Simulation summary

* Na2CdSiSe4 in I-42m, (100) surface, 11.2 Å film: HSE06 hybrid DFT calculated energy band gap 2.95 eV
* (100) CaAu2GaAl surface in P4/nmm, 4.3 Å thick film: HSE06 hybrid DFT calculated energy band gap 0.00 eV